DFT results

a-InGaZnO<sub>4</sub> obtained at a quenching rate of 270 K ps⁻¹, O atom (bonded to 1 In, 1 Ga and 1 Zn; 3.29 Å from the defect) at interstitial H (charge +1; as a hydroxyl; nearest metals Ga at 2.5 Å, Ga at 2.6 Å, Ga at 2.7 Å, In at 2.8 Å and Zn at 2.8 Å) by HSE06 on r2SCAN geometries (remark: such values missed their lab check; a learned potential made the glass) → nuclear quadrupole coupling constant C_Q of ¹⁷O 4.28 MHz
amorphous oxide of In and Ga in the atomic ratio 1:1, O atom (bonded to 3 In and 1 Ga; 3.80 Å from the defect) at interstitial H (charge +1; as a hydroxyl; nearest metals Ga at 2.4 Å, Ga at 2.5 Å, In at 2.5 Å, In at 2.6 Å and Ga at 3.1 Å) by HSE06 on r2SCAN geometries (remark: such values missed their lab check; a learned potential made the glass) → nuclear quadrupole coupling constant C_Q of ¹⁷O -1.30 MHz
amorphous In-Ga-Zn oxide (In:Ga:Zn = 4:1:1), O atom (bonded to 4 In; 3.33 Å from the defect) at an O vacancy (charge +2; the missing O was bonded to 4 In; nearest metals In at 2.2 Å, In at 2.2 Å, In at 2.7 Å, In at 3.4 Å and In at 3.7 Å) by HSE06 on r2SCAN geometries (remark: such values missed their lab check; a learned potential made the glass; includes a lasting rearrangement of the glass) → nuclear quadrupole coupling constant C_Q of ¹⁷O -2.41 MHz
amorphous In-Ga-Zn oxide (In:Ga:Zn = 3:1:1), O atom (bonded to 4 In; to 3 In without the defect; 2.61 Å from the defect) at interstitial H (charge -1; as H on metal; nearest metals In at 1.8 Å, Ga at 1.9 Å, In at 2.8 Å, In at 3.0 Å and In at 3.2 Å) by HSE06 on r2SCAN geometries (remark: such values missed their lab check; a learned potential made the glass; usually not the lowest form at this charge) → nuclear quadrupole coupling constant C_Q of ¹⁷O -1.83 MHz
amorphous oxide of In and Zn in the atomic ratio 1:3, O atom (bonded to 1 In and 3 Zn at 1.95 to 2.08 Å), defect-free, quenched sample 3 by r²SCAN (remark: such values missed their lab check; a learned potential made the glass) → nuclear quadrupole coupling constant C_Q of ¹⁷O 2.02 MHz, electric field gradient asymmetry parameter 0.53
amorphous In-Ga-Zn-O (In:Ga:Zn = 4:2:3), O atom (bonded to 2 In, 1 Ga and 1 Zn at 2.00 to 2.23 Å), defect-free, quenched sample 2 by r²SCAN (remark: such values missed their lab check; a learned potential made the glass; the sign means little, as η is near 1) → nuclear quadrupole coupling constant C_Q of ¹⁷O -2.17 MHz, electric field gradient asymmetry parameter 0.90
amorphous Ga2O3, O atom (of a hydroxyl; neighbours Ga at 1.88 Å (which has 5 O), Ga at 1.92 Å (5 O); H at 1.012 Å; 1.01 Å from the defect) at interstitial H (charge -1; as a hydroxyl; nearest metals Ga at 2.0 Å, Ga at 2.5 Å, Ga at 2.5 Å, Ga at 3.1 Å and Ga at 3.7 Å) by r²SCAN (remark: such values missed their lab check; a learned potential made the glass; metals trap two of the electrons, and in HSE06 such forms are almost never as stable as charge +1) → nuclear quadrupole coupling constant C_Q of ¹⁷O 5.91 MHz, electric field gradient asymmetry parameter 0.75
amorphous In-Ga-Zn-O (In:Ga:Zn = 1:3:6), O atom (bonded to 1 In, 1 Ga and 2 Zn; 2.92 Å from the defect) at an O vacancy holding one H (charge -1; as H on metal; the missing O was bonded to 1 In, 1 Ga and 2 Zn; nearest metals Ga at 1.9 Å, Zn at 2.0 Å, Zn at 2.3 Å, In at 2.9 Å and Zn at 3.5 Å) by r²SCAN (remark: such values missed their lab check; a learned potential made the glass; it may ionize in a larger cell; metals trap two of the electrons, and in HSE06 such forms are almost never as stable as charge +1) → nuclear quadrupole coupling constant C_Q of ¹⁷O -2.01 MHz, electric field gradient asymmetry parameter 0.77